DFT results

At the r2SCAN on HSE06 geometries level, vanadium (V, which isn't a vacancy) on Si's site next to a vacancy of C in 4H-SiC (space group P63mc) (4H polytype, charge -2, spin 1/2, on the hexagonal site of C and the quasi-cubic site of Si, about Cs symmetry, nucleus: Si with 3 C at 1.91 to 1.92 Å and 1 V at 2.49 Å, 2.49 Å from the atom with the most spin) (remark: the isotropic part lacks core polarization) shows a ²⁹Si isotropic hyperfine coupling constant of 119 MHz and a silicon-29 dipolar hyperfine coupling constant (A∥ − A<sub>iso</sub>)/2 of 8.56 MHz.
According to r2SCAN on HSE06 geometries, Au on Si's site next to S on Si's site in diamond cubic Si (space group Fd-3m) (charge 0, spin 1/2, about Cs symmetry, nucleus: Si with 3 Si at 2.32 to 2.34 Å and 1 Au at 2.35 Å, 2.35 Å from the atom with the most spin) (remark: the isotropic part lacks core polarization) has a ²⁹Si isotropic hyperfine coupling constant of 22.7 MHz and a silicon-29 dipolar hyperfine coupling constant (A∥ − A<sub>iso</sub>)/2 of 0.81 MHz.
At the HSE06 level, a substitutional Hg impurity at the Si site (Hg<sub>Si</sub>) in β-Si<sub>3</sub>N<sub>4</sub> (charge +1, spin 3/2, about C1 symmetry, nucleus: Si with 4 N at 1.71 to 1.74 Å, 1.74 Å from the atom with the most spin, the lower in isotropic coupling's size of 2 such) (remark: the ground state is unsure; the isotropic part lacks core polarization) shows a ²⁹Si isotropic hyperfine coupling constant of 9.58 MHz and a silicon-29 dipolar hyperfine coupling constant (A∥ − A<sub>iso</sub>)/2 of -0.11 MHz.